Relaxed structures from a DFT study of these cases:
- (1,3-cyclohexadiene)(methylcyclopentadienyl)iridium adsorbed on a full inhibitor layer of aniline (bound by aniline → C6H6N* + ½ H2; 5.4 per nm²) on bare Cu(111)
- the reaction Ir(MeCp)(chd) → C12H14Ir* + H* (by C-H scission; Ir(MeCp)(chd) = (1,3-cyclohexadiene)(methylcyclopentadienyl)iridium) at a full inhibitor layer of aniline (bound by aniline → C6H6N* + ½ H2; 5.4 per nm²) on bare Cu(111)
- the reaction Ir(MeCp)(chd) → Ir(chd)* + MeCp* (Ir(MeCp)(chd) = (1,3-cyclohexadiene)(methylcyclopentadienyl)iridium) at a full inhibitor layer of aniline (bound by aniline → C6H6N* + ½ H2; 5.4 per nm²) on bare Cu(111)
- the reaction [C6H6N]* + Ir(MeCp)(chd) → MeCp* + [C6H6N]Ir(chd) (Ir(MeCp)(chd) = (1,3-cyclohexadiene)(methylcyclopentadienyl)iridium) at a full inhibitor layer of aniline (bound by aniline → C6H6N* + ½ H2; 5.4 per nm²) on bare Cu(111)
- (1,3-cyclohexadiene)(methylcyclopentadienyl)iridium adsorbed on a full inhibitor layer of aniline (bound by aniline → C6H6N* + ½ H2; 5.4 per nm²), less one molecule per cell, on bare Cu(111)
- the reaction [C6H6N]* + Ir(MeCp)(chd) → MeCp* + [C6H6N]Ir(chd) (Ir(MeCp)(chd) = (1,3-cyclohexadiene)(methylcyclopentadienyl)iridium) at a full inhibitor layer of aniline (bound by aniline → C6H6N* + ½ H2; 5.4 per nm²), less one molecule per cell, on bare Cu(111)
- the reaction Ir(MeCp)(chd) → C12H14Ir* + H* (by C-H scission; Ir(MeCp)(chd) = (1,3-cyclohexadiene)(methylcyclopentadienyl)iridium) at a full inhibitor layer of aniline (bound by aniline → C6H6N* + ½ H2; 5.4 per nm²), less one molecule per cell, on bare Cu(111)
- the reaction Ir(MeCp)(chd) → Ir(chd)* + MeCp* (Ir(MeCp)(chd) = (1,3-cyclohexadiene)(methylcyclopentadienyl)iridium) at a full inhibitor layer of aniline (bound by aniline → C6H6N* + ½ H2; 5.4 per nm²), less one molecule per cell, on bare Cu(111)

They can include metastable forms and reference structures, such as a clean host or a free molecule. Learned potentials proposed many of the starting structures, and made any amorphous part.

A slab (C54Cu108H57IrN7), relaxed in r2SCAN+rVV10 with the first 54 atoms held:
227
Lattice="13.0813 0 0 -6.5407 11.3288 0 0 0 30" pbc="T T F"
Cu 2.907 0 6
Cu 7.267 0 6
Cu 11.628 0 6
Cu 0.727 1.259 6
Cu 5.087 1.259 6
Cu 9.448 1.259 6
Cu -1.454 2.518 6
Cu 2.907 2.518 6
Cu 7.267 2.518 6
Cu 0.727 3.776 6
Cu 5.087 3.776 6
Cu 9.448 3.776 6
Cu -1.454 5.035 6
Cu 2.907 5.035 6
Cu 7.267 5.035 6
Cu -3.634 6.294 6
Cu 0.727 6.294 6
Cu 5.087 6.294 6
Cu -1.454 7.553 6
Cu 2.907 7.553 6
Cu 7.267 7.553 6
Cu -3.634 8.811 6
Cu 0.727 8.811 6
Cu 5.087 8.811 6
Cu -5.814 10.07 6
Cu -1.453 10.07 6
Cu 2.907 10.07 6
Cu 1.454 0 8.056
Cu 5.814 0 8.056
Cu 10.174 0 8.056
Cu -0.727 1.259 8.056
Cu 3.634 1.259 8.056
Cu 7.994 1.259 8.056
Cu 1.454 2.518 8.056
Cu 5.814 2.518 8.056
Cu 10.174 2.518 8.056
Cu -0.727 3.776 8.056
Cu 3.634 3.776 8.056
Cu 7.994 3.776 8.056
Cu -2.907 5.035 8.056
Cu 1.454 5.035 8.056
Cu 5.814 5.035 8.056
Cu -0.727 6.294 8.056
Cu 3.634 6.294 8.056
Cu 7.994 6.294 8.056
Cu -2.907 7.553 8.056
Cu 1.454 7.553 8.056
Cu 5.814 7.553 8.056
Cu -5.087 8.811 8.056
Cu -0.727 8.811 8.056
Cu 3.634 8.811 8.056
Cu -2.907 10.07 8.056
Cu 1.454 10.07 8.056
Cu 5.814 10.07 8.056
Cu 6.532 1.206 10.092
Cu 10.891 1.227 10.073
Cu 2.173 1.278 10.134
Cu -0.004 2.472 10.111
Cu 4.345 2.498 10.084
Cu 8.71 2.509 10.065
Cu 6.487 3.746 10.096
Cu 10.903 3.748 10.071
Cu 2.172 3.776 10.113
Cu 0.002 5.049 10.091
Cu 4.317 4.997 10.134
Cu 8.727 5.023 10.09
Cu -2.219 6.272 10.104
Cu 2.185 6.314 10.125
Cu 6.552 6.274 10.087
Cu 0.024 7.547 10.142
Cu 4.361 7.534 10.079
Cu -2.188 8.785 10.076
Cu 2.171 8.797 10.09
Cu -0.035 10.043 10.135
Cu 4.387 10.03 10.075
Cu -4.353 10.053 10.11
Cu -6.523 11.315 10.096
Cu -2.228 11.298 10.123
Cu 2.143 11.324 10.066
Cu -4.358 7.548 10.154
Cu 6.537 8.74 10.157
Cu 7.255 4.933 12.046
Cu 5.111 6.234 12.045
Cu 2.928 10.156 11.992
Cu 11.624 0 12.086
Cu 5.095 1.211 12.053
Cu 9.448 1.263 12.091
Cu 7.281 2.456 12.063
Cu 11.599 2.485 12.121
Cu 0.669 3.735 12.065
Cu 9.461 3.72 12.097
Cu -1.483 4.98 12.085
Cu -1.44 7.485 12.056
Cu 3.01 7.641 12.143
Cu 7.251 10.009 12.065
Cu 2.813 0.084 12.188
Cu 2.96 2.606 12.168
Cu 5.116 3.732 12.25
Cu 2.809 5.134 12.184
Cu 9.452 6.23 12.239
Cu 0.682 6.29 12.241
Cu -3.607 8.805 12.176
Cu 0.785 8.809 12.209
Cu 5.147 8.796 12.233
Cu -1.528 10.026 12.155
Cu 0.702 11.312 12.23
Cu 0.67 1.246 12.271
Cu 7.285 7.426 12.286
N 3.963 3.323 13.837
N 1.803 5.907 13.844
N 3.944 8.446 13.792
N -2.607 9.474 13.817
N 0.66 10.115 13.815
N 1.82 0.774 13.856
H 7.72 4.149 13.869
N 8.423 6.783 13.882
H 3.474 4.177 14.104
H 2.299 6.756 14.108
H -1.572 6.956 14.072
H 3.48 9.317 14.051
H 7.234 9.631 14.064
H -0.247 9.741 14.092
H -3.037 10.348 14.116
H 5.457 1.062 14.191
H 2.268 1.637 14.159
H 0.321 3.649 14.152
H 5.19 6.045 14.194
H -4.306 7.666 14.246
H 8.966 0.763 14.278
C 7.935 4.574 14.857
C 1.442 0.096 15.026
C 4.351 2.717 15.045
C 1.374 5.319 15.042
C 8.295 5.919 14.981
C -1.707 7.507 15.009
C 4.357 7.873 15.007
C -2.247 8.798 14.998
C -5.657 10.144 15.013
C 1.34 10.383 15.015
C 8.761 0.135 15.145
C 5.108 1.545 15.109
C 0.631 4.135 15.082
C 4.968 6.622 15.097
H 7.541 2.7 15.81
C 7.836 3.732 15.954
H 6.743 8.465 16.136
H 0.393 8.768 16.078
H 3.74 9.583 16.132
H 3.366 4.208 16.235
H -1.042 5.844 16.171
C -1.403 6.863 16.197
C 4.139 8.582 16.195
C -2.46 9.42 16.239
C 7.136 9.47 16.187
C 1.051 9.626 16.164
C 1.676 0.686 16.278
C 5.463 0.996 16.334
H 2.124 1.67 16.32
H -0.333 2.656 16.288
C 3.958 3.304 16.258
C 0.249 3.57 16.291
C 1.707 5.926 16.265
C 5.318 6.095 16.331
C 8.555 6.389 16.278
H 2.268 6.854 16.261
H -2.899 10.409 16.265
H 6.052 0.093 16.36
C 9.294 0.476 16.381
H 9.962 1.327 16.443
H 5.806 5.134 16.374
H -4.236 7.423 16.416
C 8.088 4.219 17.233
C 8.451 5.554 17.378
C -1.584 7.507 17.417
C 4.455 8.04 17.428
C -2.118 8.79 17.426
C 1.556 9.995 17.4
C -5.717 10.07 17.422
C 1.362 0.023 17.455
C 5.073 1.592 17.528
C 4.32 2.759 17.478
C 0.621 4.158 17.497
C 1.347 5.344 17.469
C 5.045 6.785 17.507
C 2.407 11.092 17.523
H 10.312 2.979 17.775
H 8.007 3.57 18.095
H -1.328 6.998 18.339
H 4.261 8.621 18.323
H 1.289 9.408 18.272
H 7.136 9.534 18.336
H 1.558 0.516 18.401
H 4.002 3.254 18.39
H 0.341 3.699 18.436
H 1.638 5.83 18.395
H 8.652 5.96 18.364
H -2.288 9.312 18.362
H 9.348 0.057 18.486
H 5.356 1.148 18.475
H 5.317 6.351 18.463
H 11.7 0.814 18.626
C 10.852 2.886 18.703
H 7.609 1.6 19.134
C 11.591 1.751 19.153
H -2.488 4.932 19.59
C -2.102 3.928 19.678
H 6.716 3.689 20.091
C 7.841 1.871 20.162
C -0.93 2.075 20.421
Ir 9.894 2.276 20.587
H 1.976 11.115 20.645
C 6.889 2.868 20.793
C -1.308 3.413 20.764
C 8.409 0.816 20.965
H -0.331 1.421 21.038
H 5.911 2.397 20.959
H 0.069 4.711 21.759
C -0.863 4.176 21.965
C 7.485 3.387 22.107
H 7.641 4.468 22.06
C 8.954 1.286 22.201
H -1.611 4.912 22.262
C 8.818 2.713 22.367
H -0.684 3.512 22.812
H 9.506 0.638 22.871
H 6.805 3.21 22.95
H 9.401 3.15 23.176

A slab (C54Cu108H57IrN7), relaxed in r2SCAN+rVV10 with the first 54 atoms held:
227
Lattice="13.0813 0 0 -6.5407 11.3288 0 0 0 30" pbc="T T F"
Cu 2.907 0 6
Cu 7.267 0 6
Cu 11.628 0 6
Cu 0.727 1.259 6
Cu 5.087 1.259 6
Cu 9.448 1.259 6
Cu -1.454 2.518 6
Cu 2.907 2.518 6
Cu 7.267 2.518 6
Cu 0.727 3.776 6
Cu 5.087 3.776 6
Cu 9.448 3.776 6
Cu -1.454 5.035 6
Cu 2.907 5.035 6
Cu 7.267 5.035 6
Cu -3.634 6.294 6
Cu 0.727 6.294 6
Cu 5.087 6.294 6
Cu -1.454 7.553 6
Cu 2.907 7.553 6
Cu 7.267 7.553 6
Cu -3.634 8.811 6
Cu 0.727 8.811 6
Cu 5.087 8.811 6
Cu -5.814 10.07 6
Cu -1.453 10.07 6
Cu 2.907 10.07 6
Cu 1.454 0 8.056
Cu 5.814 0 8.056
Cu 10.174 0 8.056
Cu -0.727 1.259 8.056
Cu 3.634 1.259 8.056
Cu 7.994 1.259 8.056
Cu 1.454 2.518 8.056
Cu 5.814 2.518 8.056
Cu 10.174 2.518 8.056
Cu -0.727 3.776 8.056
Cu 3.634 3.776 8.056
Cu 7.994 3.776 8.056
Cu -2.907 5.035 8.056
Cu 1.454 5.035 8.056
Cu 5.814 5.035 8.056
Cu -0.727 6.294 8.056
Cu 3.634 6.294 8.056
Cu 7.994 6.294 8.056
Cu -2.907 7.553 8.056
Cu 1.454 7.553 8.056
Cu 5.814 7.553 8.056
Cu -5.087 8.811 8.056
Cu -0.727 8.811 8.056
Cu 3.634 8.811 8.056
Cu -2.907 10.07 8.056
Cu 1.454 10.07 8.056
Cu 5.814 10.07 8.056
Cu 8.691 0.002 10.045
Cu 10.879 1.235 10.045
Cu 6.519 1.236 10.07
Cu 0.019 2.482 10.081
Cu 4.347 2.492 10.095
Cu 8.706 2.518 10.058
Cu 2.191 3.778 10.11
Cu 6.493 3.752 10.099
Cu 10.908 3.75 10.059
Cu 4.323 5.001 10.135
Cu 8.724 5.043 10.086
Cu 0.008 5.056 10.092
Cu -2.224 6.294 10.118
Cu 2.182 6.318 10.135
Cu 6.546 6.284 10.086
Cu 4.351 7.544 10.079
Cu -2.177 8.795 10.107
Cu 2.142 8.804 10.114
Cu 4.382 10.044 10.079
Cu -4.338 10.05 10.11
Cu -6.512 11.312 10.08
Cu 2.181 1.27 10.16
Cu 0.023 7.546 10.176
Cu -4.361 7.555 10.17
Cu 6.525 8.748 10.158
Cu -0.031 10.029 10.183
Cu -2.203 11.278 10.161
Cu 0.703 3.744 12.049
Cu 7.255 4.944 12.046
Cu 5.102 6.253 12.05
Cu 7.285 9.989 12.049
Cu 2.883 10.196 11.985
Cu 7.262 0.031 12.122
Cu 5.12 1.193 12.088
Cu 9.426 1.278 12.09
Cu 7.28 2.475 12.089
Cu 11.622 2.494 12.059
Cu 9.447 3.729 12.059
Cu -1.479 4.993 12.063
Cu -1.436 7.472 12.097
Cu 3.004 7.67 12.132
Cu 5.091 11.321 12.067
Cu 2.865 0.029 12.191
Cu 2.959 2.603 12.184
Cu 5.124 3.724 12.233
Cu 2.836 5.146 12.185
Cu -3.571 8.771 12.189
Cu 5.136 8.83 12.233
Cu 0.74 1.24 12.315
Cu 0.687 6.245 12.275
Cu 9.419 6.203 12.287
Cu 7.258 7.441 12.285
Cu -1.444 10.004 12.338
Cu 0.761 8.892 12.351
H 12.276 1.228 12.974
N 3.963 3.356 13.84
N 3.905 8.659 13.793
N 1.951 0.662 13.898
H -1.554 3.48 13.86
N 1.936 5.928 13.884
N 8.264 6.752 13.921
N -2.62 9.239 13.914
H 3.282 9.456 13.929
H 3.573 4.277 14.043
H 6.989 4.319 14.002
H 2.342 6.856 14.007
H 7.273 9.567 14.092
H 2.45 1.496 14.196
H -3.058 10.113 14.197
H -1.593 6.695 14.256
H -4.368 7.594 14.272
N 0.72 8.833 14.271
H 4.816 0.831 14.392
H 5.181 6.401 14.441
H 0.523 7.865 14.505
H 7.398 0.212 14.593
H 1.133 3.477 14.712
H 9.464 0.029 14.912
C 10.067 0.909 15.05
C -1.52 3.344 14.971
C 7.335 4.715 14.962
C 7.974 5.958 15.032
C -5.589 10.063 15.042
C 4.243 2.794 15.09
C 4.265 8.245 15.073
C -2.374 8.534 15.101
C -4.979 11.324 15.054
C 11.471 0.836 15.183
C 1.701 5.482 15.191
C -1.849 7.233 15.173
H 5.433 11.206 15.213
C 4.646 1.467 15.262
C 9.429 2.148 15.302
H -0.942 4.176 15.349
C 4.911 7.027 15.293
C -0.929 2.046 15.416
H 8.358 2.176 15.376
C 0.68 9.559 15.429
C 1.279 4.194 15.517
C 0.827 10.955 15.513
H 0.122 1.955 15.619
C 10.216 3.282 15.595
H 9.727 4.181 15.947
H 6.58 3.013 15.994
H 2.315 7.345 16.045
C 7.102 3.953 16.097
H 3.806 4.613 16.138
H 3.361 9.932 16.081
C 4.078 3.575 16.245
H 6.719 8.43 16.166
C 3.918 9.013 16.202
C 7.173 9.407 16.218
C 1.797 0.576 16.315
C 1.958 6.352 16.262
C 8.329 6.404 16.316
C -2.716 9.14 16.321
H -3.16 10.122 16.295
H 2.269 1.547 16.359
H -1.216 5.624 16.439
C -1.658 6.611 16.401
H 8.787 7.374 16.419
C 4.778 0.939 16.536
C 5.185 6.6 16.579
H 0.299 7.839 16.636
H -1.506 11.229 16.643
C 7.412 0.259 16.749
H 5.657 5.645 16.723
C 0.502 8.891 16.663
H 7.487 1.334 16.801
C 1.089 3.833 16.846
Ir 10.725 1.7 17.034
H 0.78 2.829 17.084
C 7.493 4.396 17.355
C 8.097 5.646 17.449
C 4.262 3.054 17.513
C -2.522 8.521 17.541
C 4.201 8.575 17.485
C -5.626 9.975 17.454
C -5.052 11.239 17.491
C 1.771 5.989 17.581
C -1.977 7.248 17.596
C 4.597 1.718 17.673
C 4.846 7.364 17.688
C 1.32 4.715 17.889
C 0.524 9.525 17.881
C 0.718 10.899 17.943
H 7.259 3.811 18.237
H 3.889 9.173 18.332
H 1.733 0.382 18.438
H 4.13 3.706 18.37
H 8.372 6.061 18.414
H 1.981 6.716 18.357
H -2.796 9.049 18.448
H 7.242 9.422 18.362
H -1.796 6.762 18.546
H 5.571 10.957 18.556
C 11.495 0.494 18.728
H 4.719 1.278 18.656
H 10.049 4.67 18.74
H 5.064 7.003 18.687
H 2.88 10.995 18.723
C 10.078 0.513 18.818
H -0.094 2.163 18.823
H -1.269 4.584 18.824
H 0.349 8.944 18.782
H 7.226 0.103 18.887
C 11.958 1.843 18.853
H 1.193 4.399 18.919
C 9.661 1.872 18.955
H 8.644 2.223 19.027
C 10.835 2.706 19.007
C -2.195 4.173 19.226
H -2.235 4.396 20.297

A slab (C54Cu108H57IrN7), relaxed in r2SCAN+rVV10 with the first 54 atoms held:
227
Lattice="13.0813 0 0 -6.5407 11.3288 0 0 0 30" pbc="T T F"
Cu 2.907 0 6
Cu 7.267 0 6
Cu 11.628 0 6
Cu 0.727 1.259 6
Cu 5.087 1.259 6
Cu 9.448 1.259 6
Cu -1.454 2.518 6
Cu 2.907 2.518 6
Cu 7.267 2.518 6
Cu 0.727 3.776 6
Cu 5.087 3.776 6
Cu 9.448 3.776 6
Cu -1.454 5.035 6
Cu 2.907 5.035 6
Cu 7.267 5.035 6
Cu -3.634 6.294 6
Cu 0.727 6.294 6
Cu 5.087 6.294 6
Cu -1.454 7.553 6
Cu 2.907 7.553 6
Cu 7.267 7.553 6
Cu -3.634 8.811 6
Cu 0.727 8.811 6
Cu 5.087 8.811 6
Cu -5.814 10.07 6
Cu -1.453 10.07 6
Cu 2.907 10.07 6
Cu 1.454 0 8.056
Cu 5.814 0 8.056
Cu 10.174 0 8.056
Cu -0.727 1.259 8.056
Cu 3.634 1.259 8.056
Cu 7.994 1.259 8.056
Cu 1.454 2.518 8.056
Cu 5.814 2.518 8.056
Cu 10.174 2.518 8.056
Cu -0.727 3.776 8.056
Cu 3.634 3.776 8.056
Cu 7.994 3.776 8.056
Cu -2.907 5.035 8.056
Cu 1.454 5.035 8.056
Cu 5.814 5.035 8.056
Cu -0.727 6.294 8.056
Cu 3.634 6.294 8.056
Cu 7.994 6.294 8.056
Cu -2.907 7.553 8.056
Cu 1.454 7.553 8.056
Cu 5.814 7.553 8.056
Cu -5.087 8.811 8.056
Cu -0.727 8.811 8.056
Cu 3.634 8.811 8.056
Cu -2.907 10.07 8.056
Cu 1.454 10.07 8.056
Cu 5.814 10.07 8.056
Cu 10.875 1.232 10.05
Cu 2.188 8.806 10.047
Cu 8.669 0.007 10.08
Cu 6.539 1.215 10.124
Cu 0.01 2.484 10.091
Cu 4.355 2.492 10.099
Cu 8.706 2.516 10.065
Cu 6.499 3.747 10.106
Cu 10.903 3.742 10.069
Cu 2.193 3.787 10.118
Cu 0.002 5.046 10.097
Cu 4.324 5 10.146
Cu 8.721 5.035 10.094
Cu -2.238 6.281 10.111
Cu 2.181 6.321 10.14
Cu 6.553 6.279 10.093
Cu -0.007 7.515 10.088
Cu 4.368 7.538 10.078
Cu -2.175 8.804 10.092
Cu -4.342 10.06 10.105
Cu 4.39 10.052 10.087
Cu -6.514 11.321 10.085
Cu 2.174 1.285 10.159
Cu -4.36 7.554 10.161
Cu 6.529 8.75 10.163
Cu -0.034 10.074 10.156
Cu -2.212 11.296 10.153
Cu 0.765 8.726 12.008
Cu 2.873 10.167 11.979
Cu 11.626 0 12.083
Cu 5.122 1.196 12.094
Cu 9.422 1.266 12.098
Cu 7.291 2.451 12.112
Cu 11.612 2.487 12.087
Cu 9.442 3.723 12.083
Cu 0.704 3.754 12.055
Cu 7.265 4.939 12.065
Cu -1.49 4.984 12.069
Cu 5.114 6.256 12.059
Cu -1.438 7.468 12.063
Cu 3.031 7.688 12.121
Cu 7.285 10.008 12.051
Cu 2.858 0.068 12.184
Cu 2.971 2.639 12.19
Cu 5.149 3.723 12.241
Cu 2.826 5.182 12.21
Cu -3.577 8.788 12.157
Cu 0.724 1.26 12.33
Cu 9.421 6.214 12.292
Cu 0.661 6.251 12.292
Cu 7.265 7.454 12.289
Cu 5.146 8.837 12.252
Cu -1.447 9.994 12.27
Cu 0.72 11.276 12.419
H 12.248 1.225 13.03
N 3.849 8.738 13.803
N -2.618 9.321 13.85
N 1.964 0.742 13.896
N 3.994 3.404 13.853
H -1.47 3.665 13.926
N 1.934 6.081 13.882
N 8.318 6.857 13.922
H 2.286 7.038 13.944
H 3.303 9.597 13.921
H 3.624 4.338 14.032
H 0.289 9.309 14.047
H 7.002 4.465 14.117
H 7.266 9.665 14.118
H -3.06 10.198 14.117
N 0.578 10.288 14.105
H 2.471 1.577 14.179
H -4.294 7.706 14.227
H -1.426 6.859 14.254
H 4.81 0.881 14.525
H 5.141 6.504 14.553
H 1.42 3.646 14.877
C -1.317 3.645 15.032
C 1.572 0.094 15.06
H 7.444 1.342 15.117
C 4.284 2.89 15.124
C 7.366 4.889 15.057
C 8.033 6.119 15.07
C 4.237 8.381 15.096
C -2.295 8.681 15.053
C -5.584 10.166 15.062
H 9.555 0.44 15.222
C 1.723 5.726 15.217
C -1.691 7.417 15.155
C 10.203 1.295 15.318
H -0.676 4.483 15.269
H 12.075 0.186 15.399
C 11.61 1.164 15.369
C 4.649 1.562 15.361
C 4.88 7.173 15.373
C 0.679 10.59 15.442
C -0.74 2.357 15.53
C 9.642 2.565 15.605
C 1.459 4.425 15.633
H 0.313 2.25 15.706
H 8.595 2.65 15.807
C 10.486 3.675 15.785
C 7.44 0.57 15.88
H 2.073 7.717 15.922
H 3.369 10.13 16.005
H 3.933 4.779 16.073
H 0.287 8.6 16.14
H 6.616 3.239 16.17
C 4.159 3.737 16.237
C 7.143 4.18 16.226
H 10.058 4.601 16.151
C 1.844 6.706 16.216
H 6.731 8.546 16.206
C 3.918 9.216 16.183
C 7.19 9.52 16.246
H -3.122 10.284 16.198
C 1.816 0.687 16.315
H 2.294 1.656 16.347
C 8.428 6.608 16.329
C -2.631 9.326 16.253
C -1.421 6.867 16.404
H -4.164 7.566 16.383
C 0.536 9.605 16.438
H -0.925 5.908 16.472
C 4.784 1.102 16.664
C 5.166 6.818 16.682
H 5.052 0.071 16.831
H 5.649 5.875 16.874
C 1.31 4.131 16.982
C 7.557 0.869 17.225
Ir 10.987 2.089 17.24
H 1.149 3.107 17.281
C 1.525 0.029 17.498
H 7.685 1.9 17.527
C 4.314 3.275 17.531
C 7.566 4.664 17.46
C 8.198 5.903 17.496
C -2.357 8.777 17.489
C 4.21 8.853 17.485
C -5.591 10.094 17.475
C 1.714 6.411 17.557
C -1.737 7.539 17.578
C 4.841 7.644 17.749
C 4.606 1.938 17.758
C 0.64 9.908 17.781
C 1.437 5.108 17.957
C 0.882 11.214 18.195
H 1.843 7.203 18.284
H 3.921 9.51 18.297
H 1.781 0.508 18.438
H 4.202 3.974 18.353
H 7.34 4.118 18.369
H 8.505 6.346 18.438
H -2.623 9.331 18.383
H 7.281 9.549 18.39
H -1.49 7.111 18.54
H 0.493 9.119 18.51
H 12.355 0.005 18.763
H 4.727 1.549 18.762
H 5.071 7.341 18.764
C 11.756 0.884 18.931
H -2.77 5.058 18.941
H 9.671 0.082 18.952
C 10.339 0.922 19.034
C -0.841 2.228 19.043
H 0.191 2.537 19.006
H 1.368 4.851 19.008
H -1.004 4.993 18.97
H 7.456 0.137 19.249
C 9.944 2.284 19.172
C 11.125 3.106 19.202
H 8.934 2.654 19.255
C -1.911 4.576 19.405
H -1.921 4.809 20.475

A slab (C42Cu108H42N7), relaxed in r2SCAN+rVV10 with the first 54 atoms held:
199
Lattice="13.0813 0 0 -6.5407 11.3288 0 0 0 27.5" pbc="T T F"
Cu 2.907 0 6
Cu 7.267 0 6
Cu 11.628 0 6
Cu 0.727 1.259 6
Cu 5.087 1.259 6
Cu 9.448 1.259 6
Cu -1.454 2.518 6
Cu 2.907 2.518 6
Cu 7.267 2.518 6
Cu 0.727 3.776 6
Cu 5.087 3.776 6
Cu 9.448 3.776 6
Cu -1.454 5.035 6
Cu 2.907 5.035 6
Cu 7.267 5.035 6
Cu -3.634 6.294 6
Cu 0.727 6.294 6
Cu 5.087 6.294 6
Cu -1.454 7.553 6
Cu 2.907 7.553 6
Cu 7.267 7.553 6
Cu -3.634 8.811 6
Cu 0.727 8.811 6
Cu 5.087 8.811 6
Cu -5.814 10.07 6
Cu -1.453 10.07 6
Cu 2.907 10.07 6
Cu 1.454 0 8.055
Cu 5.814 0 8.055
Cu 10.174 0 8.055
Cu -0.727 1.259 8.055
Cu 3.634 1.259 8.055
Cu 7.994 1.259 8.055
Cu 1.454 2.518 8.055
Cu 5.814 2.518 8.055
Cu 10.174 2.518 8.055
Cu -0.727 3.776 8.055
Cu 3.634 3.776 8.055
Cu 7.994 3.776 8.055
Cu -2.907 5.035 8.055
Cu 1.454 5.035 8.055
Cu 5.814 5.035 8.055
Cu -0.727 6.294 8.055
Cu 3.634 6.294 8.055
Cu 7.994 6.294 8.055
Cu -2.907 7.553 8.055
Cu 1.454 7.553 8.055
Cu 5.814 7.553 8.055
Cu -5.087 8.811 8.055
Cu -0.727 8.811 8.055
Cu 3.634 8.811 8.055
Cu -2.907 10.07 8.055
Cu 1.454 10.07 8.055
Cu 5.814 10.07 8.055
Cu 2.2 1.251 10.093
Cu 6.492 1.251 10.117
Cu 10.89 1.253 10.067
Cu 0.002 2.53 10.096
Cu 4.365 2.527 10.138
Cu 8.711 2.495 10.064
Cu -2.166 3.795 10.088
Cu 6.543 3.767 10.103
Cu 4.368 5.012 10.077
Cu 8.692 5.019 10.109
Cu 2.179 6.286 10.089
Cu 6.567 6.289 10.126
Cu -0.01 7.53 10.119
Cu 4.322 7.549 10.098
Cu 8.718 7.531 10.099
Cu 2.179 8.786 10.1
Cu 6.531 8.774 10.083
Cu -4.361 10.042 10.099
Cu -0.048 10.058 10.082
Cu 4.349 10.059 10.072
Cu 2.158 11.304 10.073
Cu 6.527 11.325 10.052
Cu 2.153 3.742 10.15
Cu 0.02 5.047 10.155
Cu -2.144 6.287 10.164
Cu -2.207 8.787 10.167
Cu -2.18 11.299 10.168
Cu 5.069 6.36 12.034
Cu 0.75 8.877 12.034
Cu 7.17 10.106 12.035
Cu 0.704 1.23 12.052
Cu 9.439 1.208 12.093
Cu 7.299 2.45 12.089
Cu 11.583 2.449 12.066
Cu 9.454 3.718 12.06
Cu 2.953 5.015 12.055
Cu 9.471 6.213 12.082
Cu 5.051 8.831 12.115
Cu 2.904 10.075 12.123
Cu -3.699 11.249 12.127
Cu 0.714 11.321 12.093
Cu 5.051 11.308 12.102
Cu 5.073 1.236 12.24
Cu 2.901 2.524 12.188
Cu 0.697 3.737 12.248
Cu 5.156 3.831 12.17
Cu -1.452 4.986 12.246
Cu 7.305 5.023 12.242
Cu 0.823 6.34 12.177
Cu 7.218 7.56 12.23
Cu -3.723 8.745 12.183
Cu -1.398 7.543 12.259
Cu 2.952 7.555 12.289
Cu -1.475 10.048 12.289
N 3.909 1.932 13.767
N -0.364 4.438 13.835
N 6.144 4.6 13.808
N 8.248 8.307 13.812
N 1.823 6.915 13.854
N -1.499 8.852 13.874
H 11.753 1.902 14.034
H 8.15 2.808 13.977
H 2.452 4.262 14.048
H -3.157 6.194 14.021
H 1.329 1.297 14.118
H 0.078 5.302 14.144
H 5.6 5.393 14.148
H 4.546 2.569 14.244
H 1.443 7.797 14.198
H -2.452 8.617 14.154
H -5.26 9.16 14.171
H 0.615 10.462 14.382
C 2.013 0.722 14.746
C 3.379 1.044 14.726
C 7.516 2.874 14.87
C 6.503 3.836 14.927
C 9.216 6.311 14.853
C 8.355 7.413 14.891
C -1.256 2.453 14.978
C -0.741 3.752 14.998
C 2.481 4.818 14.987
C 2.204 6.189 15
C -0.761 8.951 15.069
C 0.312 9.84 15.225
C 4.199 0.521 15.734
H 5.251 0.786 15.746
H -6.108 10.958 15.712
C -5.044 11.175 15.699
H 9.964 4.567 15.843
H 8.656 1.391 15.885
C 9.305 5.42 15.914
C 7.839 2.095 15.969
H 11.078 0.784 16.101
C 11.442 1.805 16.143
H 2.829 3.042 16.126
H -1.984 7.504 16.093
C 7.588 7.603 16.052
H 6.888 8.433 16.102
C 5.853 4.022 16.156
C 2.671 4.112 16.166
C -0.601 4.376 16.247
H 5.104 4.798 16.244
C 2.222 6.837 16.241
C -1.16 8.204 16.192
H -0.197 5.383 16.292
H 2.039 7.901 16.272
C 0.922 10.011 16.463
H 1.748 10.704 16.558
C -4.212 10.645 16.676
C -2.867 11.011 16.702
C 8.581 5.651 17.075
C 7.727 6.75 17.136
C 7.159 2.259 17.17
C 6.171 3.237 17.253
C 11.569 2.445 17.372
C -0.982 3.73 17.412
C 2.628 4.759 17.395
C 2.415 6.132 17.419
C -0.552 8.385 17.423
H -4.612 9.972 17.424
H -2.212 10.624 17.473
C 0.483 9.303 17.576
N 5.491 10.37 17.672
H 4.2 8.143 17.816
H 6.105 11.171 17.835
H 8.665 4.969 17.911
H 7.41 1.651 18.03
H 7.139 6.933 18.027
H 5.646 3.405 18.187
H 11.268 1.937 18.28
H 2.748 4.197 18.313
H -0.898 7.805 18.272
H -0.864 4.243 18.36
H 2.377 6.667 18.361
H 0.961 9.446 18.538
C 4.889 8.284 18.639
C 5.664 9.489 18.649
H 4.447 6.424 19.582
C 5.036 7.334 19.623
C 6.592 9.646 19.732
H -5.889 10.551 19.764
C 5.954 7.515 20.664
C 6.728 8.68 20.703
H 6.067 6.76 21.432
H 7.441 8.823 21.507
